Calculated properties

Q: What does DFT (PBEsol) give for the (11-20) surface of wurtzite AlP (space group P63mc) (5.8 Å film)?
A: The surface energy is 0.97 J/m2.

Task: estimate the r2SCAN meta-GGA result for the (001) surface of α-cristobalite silicon(IV) oxide (12.4 Å thick) (remark: doubtful: it includes the strain energy of another functional's geometry).
Answer: surface energy 2.09 J/m2
Measurements on SiO2 (phase not stated) find a mean surface energy of 0.287 J/m² (surface free energy in vacuo).

Task: estimate the DFT (PBE) result for the (100) surface of Ta2Nb3WC6 (space group C2/m) (9.4 Å film) (remark: doubtful: it includes the strain energy of another functional's geometry).
Answer: surface energy 3.03 J/m2

Task: estimate the DFT (PBEsol) result for the (110) surface of tetragonal Li$_2$ClF (space group P4/mmm, tetragonal) (9.5 Å thick) (remark: doubtful: it includes the strain energy of another functional's geometry).
Answer: surface energy -0.07 J/m2

Task: estimate the DFT-LDA result for the (110) surface of L10 PtFe (9.5 Å thick) (remark: doubtful: it includes the strain energy of another functional's geometry).
Answer: surface energy 2.74 J/m2

Task: estimate the EAM (force field) result for the (111) surface of bcc elemental iron (7.2 Å thick).
Answer: surface energy 1.86 J/m2
As measured, Fe (Im-3m) has a mean surface energy of 2.17 J/m².

Task: estimate the PET-OMat-S (machine-learned potential) result for the (110) surface of orthorhombic VPtNi (space group Imm2, orthorhombic) (6.5 Å thick).
Answer: surface energy 2.06 J/m2

Q: What does DFT (PBE) give for the (11$\bar{2}$0) surface of hexagonal molybdenum monophosphide (9.7 Å thick)?
A: The surface energy is 2.38 J/m2.

Q: What does DFT (PBEsol) give for the (010) surface of In3GaP4 (space group Cm) (6.1 Å film)?
A: The surface energy is 0.67 J/m2.

Q: What does DFT (PBE) give for the (10$\bar{1}$0) surface of rhombohedral MgZrN$_2$ (space group R$\bar{3}$m, rhombohedral) (3.7 Å thick)?
A: The surface energy is 2.00 J/m2.

Q: What does r2SCAN meta-GGA give for the (10$\bar{1}$0) surface of 2H-aluminium nitride (10.8 Å thick) (remark: doubtful: it includes the strain energy of another functional's geometry)?
A: The surface energy is 2.42 J/m2.

Q: What does DFT (PBE) give for the (111) surface of cuprite (dicopper oxide) (4.9 Å thick) (remark: doubtful: it includes the strain energy of another functional's geometry)?
A: The surface energy is 0.71 J/m2.

Task: estimate the DFT (PBEsol) result for the (100) surface of monoclinic Hf$_5$ZrN$_6$ (space group C2/m, monoclinic) (9.7 Å thick) (remark: doubtful: it includes the strain energy of another functional's geometry).
Answer: surface energy 3.15 J/m2

Q: What does MEAM (force field) give for the (100) surface of orthorhombic CoNi$_2$Al$_3$ (space group Cmmm, orthorhombic) (4.0 Å thick)?
A: The surface energy is 1.45 J/m2.

Q: What does r2SCAN meta-GGA give for the (11-20) surface of CrNbC2 (space group P-6m2) (8.7 Å film) (remark: doubtful)?
A: The surface energy is 2.77 J/m2.

Task: estimate the PET-OMat-S (machine-learned potential) result for the (001) surface of tetragonal Ti$_2$Ag (space group I4/mmm, tetragonal) (18.1 Å thick).
Answer: surface energy 2.51 J/m2

Q: What does r2SCAN meta-GGA give for the (110) surface of RuCuAl2 (space group P4/mmm) (4.3 Å film)?
A: The surface energy is 1.87 J/m2.

Task: estimate the DFT (PBE) result for the (111) surface of NiSi2 (space group Fm-3m) (9.3 Å film) (remark: doubtful: it includes the strain energy of another functional's geometry).
Answer: surface energy 1.03 J/m2

Task: estimate the PW91 result for the (110) surface of B2 nickel monoaluminide (8.1 Å thick) (remark: doubtful: it includes the strain energy of another functional's geometry).
Answer: surface energy 1.48 J/m2

Q: What does PET-OMAD-S (machine-learned potential) give for the (001) surface of monoclinic AgCu$_6$ (space group C2/m, monoclinic) (17.2 Å thick)?
A: The surface energy is 2.08 J/m2.

Q: What does r2SCAN meta-GGA give for the (110) surface of CeS (space group Fm-3m) (22.1 Å film)?
A: The surface energy is 1.33 J/m2.

Q: What does PET-OMAD-S (machine-learned potential) give for the (110) surface of ZnTe (space group F-43m) (4.3 Å film)?
A: The surface energy is 0.28 J/m2.
As measured, it has a surface energy of 0.56 J/m² ((110) face, fracture energy, fracture experiments).

Q: What does EAM (force field) give for the (11-20) surface of AgCu2 (space group P-3m1) (5.4 Å film)?
A: The surface energy is 1.36 J/m2.

Q: What does DFT-LDA give for the (010) surface of monoclinic PdNiSi$_2$ (space group P2$_1$/m, monoclinic) (6.7 Å thick)?
A: The surface energy is 1.95 J/m2.

Task: estimate the PET-OMAD-S (machine-learned potential) result for the (100) surface of PbGeSSe (space group Pmn21) (8.0 Å film).
Answer: surface energy 0.29 J/m2

Task: estimate the SCAN result for the (100) surface of Ga3Al2As5 (space group Imm2) (8.1 Å film) (remark: doubtful: it includes the strain energy of another functional's geometry).
Answer: surface energy 0.78 J/m2

Q: What does PBE+D3 give for the (11$\bar{2}$0) surface of rhombohedral BiSb$_3$ (space group R3m, rhombohedral) (6.6 Å thick) (remark: doubtful: it includes the strain energy of another functional's geometry)?
A: The surface energy is 0.65 J/m2.

Task: estimate the optB88-vdW result for the (111) surface of δ-titanium(II) hydride (7.7 Å thick) (remark: doubtful: it includes the strain energy of another functional's geometry).
Answer: surface energy 1.48 J/m2

Task: estimate the PBE+D3 result for the (11$\bar{2}$0) surface of trigonal Al$_2$NP (space group P3m1, trigonal) (7.0 Å thick) (remark: doubtful: it includes the strain energy of another functional's geometry).
Answer: surface energy 0.59 J/m2

Task: estimate the PET-OMat-S (machine-learned potential) result for the (100) surface of MnAs (space group Pnma) (10.8 Å film).
Answer: surface energy 1.60 J/m2

Task: estimate the DFT (PBEsol) result for the (10$\bar{1}$0) surface of wurtzite zinc(II) sulfide (16.7 Å thick) (remark: doubtful: it includes the strain energy of another functional's geometry).
Answer: surface energy 0.48 J/m2

Task: estimate the DFT (PBEsol) result for the (001) surface of marcasite-type nickel diarsenide (3.6 Å thick).
Answer: surface energy 1.12 J/m2